First-principles data

| Crystal | Theory | Remark | Reaction energy (each species adsorbed separately) [eV] |
|---|---|---|---|
| the reaction RuO(OH)* → RuO2* + H* on Ru(10-11) | optB88-vdW//rev-vdW-DF2 | this method puts whole depositions too far uphill | -0.27 |